Simulation summary

formula, space group, case, method, remark, result, observed
aluminum antimonate, "P3_121, No. 152", -, DFT (PBE), -, crystal density 3.597 g/cm³; mean nearest-neighbor separation 1.792 angstrom; lattice parameter a 5.324 angstrom; c 12.00 angstrom; average nearest-neighbor distance at the 4-coordinate Sb site 1.890 angstrom, -
Ba4HfO6, "R-3c, No. 167", -, DFT (PBE), -, crystal density 6.612 g/cm³; mean nearest-neighbor separation 2.375 angstrom; lattice parameter a 10.50 angstrom; c 13.00 angstrom; average distance from the Ba site to its first coordination shell 2.844 angstrom, -
tungsten disulfide, "Fd-3m, No. 227", -, DFT (PBEsol), -, crystal density 8.175 g/cm³; mean nearest-neighbor separation 2.413 angstrom; lattice parameter a 9.306 angstrom; average nearest-neighbor distance at the 6-coordinate W site 2.413 angstrom, "WS2 (tungstenite, hexagonal, P63/mmc): density 7.5 g/cm³ (283 K)"
FeAu3, "Pm-3m, No. 221", -, DFT (PBEsol), not the ground state, crystal density 16.80 g/cm³; mean nearest-neighbor separation 2.827 angstrom; lattice parameter a 3.998 angstrom; average nearest-neighbor distance at the 12-coordinate Fe site 2.827 angstrom, -
tungsten trioxide, "Pm-3m, No. 221", (001) plane strained biaxially by -2%, DFT (PBE), -, crystal density 7.091 g/cm³; mean nearest-neighbor separation 1.890 angstrom; minimum first-shell distance around W 1.879 angstrom; first-shell W bond distance (max.) 1.923 angstrom; strain perpendicular to the (001) plane 0.293 %, "unstrained WO3 (P21/c): density 7.16 g/cm³ (crystalline, approximate)"
NaPb2Se6I, Fm-3m, -, DFT (PBE), -, crystal density 5.788 g/cm³; mean nearest-neighbor separation 2.868 angstrom; lattice parameter a 10.60 angstrom; average distance from the Se site to its first coordination shell 2.647 angstrom, -
MnFe2Ga, "I4/mmm, No. 139", -, DFT (PBEsol), -, crystal density 8.766 g/cm³; mean nearest-neighbor separation 2.441 angstrom; lattice parameter a 3.987 angstrom; c 5.635 angstrom; average nearest-neighbor distance at the 8-coordinate Ga site 2.441 angstrom, -
NiAs-type PtBi, P63/mmc, -, DFT (PBEsol), -, crystal density 14.84 g/cm³; mean nearest-neighbor separation 2.805 angstrom; lattice parameter a 4.366 angstrom; c 5.480 angstrom; average nearest-neighbor distance at the 6-coordinate Bi site 2.869 angstrom, "a = 4.315, c = 5.49 Å (NiAs type)"